Simulation summary

Na8IrPtO8 (space group P4/m, #83), +3.6% strain along [110], no Poisson relaxation
functional: PET-OMAD-S (machine-learned potential)
strain energy Es: 4.549 meV/atom
uniaxial stress σ (positive in tension): 2.820 GPa

CdZnS2 (space group P3m1), -2.4% biaxial strain in the (0001) plane
functional: DFT-PBEsol
strain energy Es: 8.983 meV/atom
average in-plane stress (tensile positive): -2.771 GPa

CdMnTe2 (space group Cm, #8), shear strain of +2.25% between the [100] and [010] directions
functional: SevenNet-0+D3(BJ) (machine-learned potential)
strain energy Es: 0.249 meV/atom
shear component of the stress tensor: 0.130 GPa

Ga2SeS, freestanding sheet, +2% in-plane biaxial strain
functional: PET-OMAD-S+D3(BJ) (machine-learned potential)
strain energy Es: 6.740 meV/atom
average in-plane stress σ2D (+ tensile, − compressive): 1.800 N/m